First-principles data

Crystal	Symmetry	System	Functional	Magnetic moment per atom [μB/atom]
Mn₃Pt	P4̄m2	(001) in-plane biaxial strain of -0.75%	DFT (PBEsol)	0.0